Calculated properties

intermetallic V₂Pb (I4/mmm, no. 139); PET-OMat-S (machine-learned potential) (remark: without LO-TO splitting); ω_max(Γ) 263 cm^-1
TlNaTeBr₄Cl₂ (C2, no. 5); r2SCAN (remark: without LO-TO splitting); ω_max(Γ) 241 cm^-1
SrCr2C2 (I4/mmm); PET-OMat-S (machine-learned potential) (remark: without LO-TO splitting); ω_max(Γ) 588 cm^-1
gallium aluminum nitride (Ga₅AlN₆) (P3m1, no. 156); r2SCAN (remark: without LO-TO splitting); ω_max(Γ) 801 cm^-1
hafnium tin selenide (Hf₂SnSe₆) (P3̄m1, no. 164); r2SCAN+D3(BJ) (remark: without LO-TO splitting); ω_max(Γ) 266 cm^-1
intermetallic TiCu₂Al (Fm3̄m, no. 225); PET-OMat-S (machine-learned potential) (remark: without LO-TO splitting); ω_max(Γ) 282 cm^-1
Mg₃Cu₃S₄Te₂ (P3m1, no. 156); r2SCAN (remark: without LO-TO splitting); ω_max(Γ) 398 cm^-1
SiAsS (P1̄, no. 2); rVV10 (remark: without LO-TO splitting); ω_max(Γ) 502 cm^-1
Sn₄SSeTe₂ (R3̄m, no. 166), at p = 3 GPa; LDA (remark: without LO-TO splitting); ω_max(Γ) 206 cm^-1
alpha-beryllium oxide, +4.5% [11̄00]/[112̄0] shear strain; r2SCAN (remark: without LO-TO splitting); ω_max(Γ) 898 cm^-1; vs experimental value: unstrained BeO (bromellite, P63mc): highest zone-centre phonon = 1097 cm⁻¹ (Raman)
intermetallic Ta₂VMo₃ (P4/mmm, no. 123); PET-OMat-S (machine-learned potential) (remark: without LO-TO splitting); ω_max(Γ) 287 cm^-1
strontium nickel zinc nitride (Sr₂NiZnN) (P4/mmm, no. 123); HSE06 (remark: without LO-TO splitting); ω_max(Γ) 635 cm^-1
yttrium orthoaluminate (R3̄c, no. 167); r2SCAN (remark: without LO-TO splitting); ω_max(Γ) 783 cm^-1
RbAsTe₂ (R3m, no. 160); PET-MAD-S 1.6+D3(BJ) (machine-learned potential) (remark: without LO-TO splitting); ω_max(Γ) 187 cm^-1
BeZnGe₂As₄ (I4̄2m, no. 121); r2SCAN (remark: without LO-TO splitting); ω_max(Γ) 522 cm^-1
Sc2GeS (I-42d); PBEsol (remark: without LO-TO splitting); ω_max(Γ) 314 cm^-1
calcium palladium fluoride (CaPdF₆) (Fm3̄m, no. 225); r2SCAN+D3(BJ) (remark: without LO-TO splitting); ω_max(Γ) 640 cm^-1
calcium iridium hydride (Ca₂IrH₅) (I4mm, no. 107); PBEsol (remark: without LO-TO splitting); ω_max(Γ) 1980 cm^-1
scandium indium oxide (Sc₇InO₁₂) (Pm, no. 6); PBEsol (remark: without LO-TO splitting); ω_max(Γ) 662 cm^-1
cesium gold aluminum hydride (Cs₂AuAlH₆) (Cm, no. 8), in the unit cell of Cs₂AuGaH₆; PET-OMat-S (machine-learned potential) (remark: doubtful: it relaxed to a cell whose proportions differ from the given one's by over 8%; without LO-TO splitting); ω_max(Γ) 2023 cm^-1
tungsten ruthenium nitride (WRu₃N₄) (Pmm2, no. 25); PBEsol (remark: without LO-TO splitting); ω_max(Γ) 712 cm^-1
lanthanum cobalt phosphide (LaCoP) (I4₁md, no. 109), biaxial ε_∥ = +0.8%, (001) plane; PET-OMat-S (machine-learned potential) (remark: without LO-TO splitting); ω_max(Γ) 320 cm^-1
tetrapalladium sulfide (P4̄2₁c, no. 114), uniaxial ε_[110] = +2%, ε_⊥ = 0; PBEsol (remark: without LO-TO splitting); ω_max(Γ) 327 cm^-1
Ga2GeSe (I-42d); HSE06 (remark: without LO-TO splitting); ω_max(Γ) 298 cm^-1